Calculated properties

Q: What does rev-vdW-DF2 give for acetylacetone (enol) adsorbed on bare Mo(110) (0.89 intact molecules per nm²)?
A: The min. d(O–Mo), adsorbate O to surface Mo is 2.05 angstrom.